NbSSe (space group R3m, no. 160), -0.8% biaxial strain in the (0001) plane
functional: DFT-r2SCAN
electronic DOS in a window of about ±0.2 eV centered on the Fermi energy: 0.835 states/eV per atom
average Fermi velocity: 2.441 10⁵ m/s

MnFeSe2 (space group P-3m1, no. 164), -2.4% uniaxial strain along [0001]
functional: optB88-vdW
remark: doubtful
electronic DOS in a window of about ±0.2 eV centered on the Fermi energy: 0.429 states/eV per atom
near-EF spin polarization: 34.08 %

W4HfCN4 (space group R3m, no. 160)
functional: DFT-r2SCAN
electronic DOS in a window of about ±0.2 eV centered on the Fermi energy: 0.444 states/eV per atom

Cr3B4 (space group Immm, no. 71), +2% biaxial strain in the (001) plane, other dimensions held
functional: DFT-PBE
electronic DOS in a window of about ±0.2 eV centered on the Fermi energy: 0.739 states/eV per atom
E_strain: 13.52 meV per atom
half-trace of the in-plane stress tensor (compression negative): 13.02 GPa